Simulation summary

crystal & symmetry & theory & Drude plasma frequency [eV] & square root of the mean-square Fermi velocity [×10⁵ m/s] & interconnect figure of merit ρλ [×10⁻¹⁶ Ω m²] & lowest plasma frequency ωp [eV] & ωp,max [eV] & best-axis ρλ [×10⁻¹⁶ Ω m²] \\
\hline
KAgPaSe₄ & P2₁/m & r2SCAN+rVV10 & 2.34 & 6.69 & 61.3 & 0.04 & 4.04 & 20.4 \\
ScHfTi & P6̄m2 & DFT-r2SCAN & 3.31 & 3.26 & 15.5 & 3.01 & 3.84 & 11.7 \\
Co₂MnAl & P4/mmm & DFT-r2SCAN & 3.35 & 3.37 & 15.9 & 3.22 & 3.41 & 15.9 \\
Ba2Cu5Zn5 & Pmmm & DFT-r2SCAN & 5.25 & 6.39 & 12.6 & 4.14 & 6.85 & 8.13 \\
Sc₃MgN & Cm & DFT-r2SCAN & 1.85 & 1.99 & 31.2 & 0.83 & 2.55 & 17.4 \\
AuGe & Fddd & DFT-r2SCAN & 8.02 & 10.7 & 8.75 & 7.34 & 8.51 & 7.85 \\
Ta4NbRu3 & P4/mmm & DFT-r2SCAN & 4.03 & 4.34 & 14.5 & 3.99 & 4.05 & 14.5 \\
BaAuSn & Imm2 & DFT-r2SCAN & 2.21 & 4.47 & 52.9 & 1.82 & 2.63 & 39.7 \\